Computed values

Task: estimate the HSE06 result for VY2AsO8 (space group No. 82).
Answer: energy of mixing from YVO4 and YAsO4 in the I41/a structure -1.014 meV/atom